Computed values

At the PET-OMat-S (machine-learned potential) level, Ga1 In7 in Cmmm, orthorhombic shows a volume per atom of 26.3 Å3/atom.